Computed values

tetragonal CaY2Zn (P4/mmm); DFT (r2SCAN); yttrium 4d occupation number per atom: 2.4; normalized first moment of the occupied Y 4d projected density of states about E_F: -1.22 eV; zinc 3d occupation number per atom: 9.9; normalized first moment of the occupied Zn 3d projected density of states about E_F: -7.20 eV
NbCo2Rh (P4/mmm); DFT (r2SCAN); niobium 4d occupation number per atom: 4.2; normalized first moment of the occupied Nb 4d projected density of states about E_F: -3.30 eV; cobalt 3d occupation number per atom: 7.8; normalized first moment of the occupied Co 3d projected density of states about E_F: -2.08 eV; rhodium 4d occupation number per atom: 8.3; normalized first moment of the occupied Rh 4d projected density of states about E_F: -3.27 eV
trigonal Sr2ZnH6 (P-3m1); DFT (r2SCAN); effective mass of holes in the a–b plane: 0.44 m₀; c-axis hole effective mass: 0.45 m₀
CsZn4Sb3O12 (R3); r²SCAN+SOC; magnitude of the valence-band spin splitting: 0.00 meV; conduction band spin-splitting energy: 0.00 meV